Calculated properties

Q: What does r2SCAN give for Al-substituted ZnO (P63mc, Zn-site dopant fraction 6.25%, dopant concentration 2.6×10²¹ cm⁻³) (ordered array of charge-neutral dopants, undoped r2SCAN cell parameters, dopant point group 3m) (remark: not checked against measurements)?
A: The mean nearest-neighbor distance of Al is 1.798 Å, the shortest nearest-neighbor distance of Al is 1.787 Å, the longest nearest-neighbor distance of Al is 1.802 Å, the displacement of Al from the lattice site is 0.01 Å and the mean nearest-neighbor distance of the replaced atom in the undoped host is 1.973 Å.

Task: estimate the r2SCAN result for the F-43m phase of SiGe with Al-for-Si substitution at 6.25% of the Si positions (doping level 1.5×10²¹ cm⁻³) (neutral dopants periodically arranged in the ordered alloy, cell fixed to the undoped r2SCAN one, site point group -43m) (remark: not checked against measurements).
Answer: mean nearest-neighbor distance of Al 2.442 Å, displacement of Al from the lattice site 0.00 Å and mean nearest-neighbor distance of the replaced atom in the undoped host 2.402 Å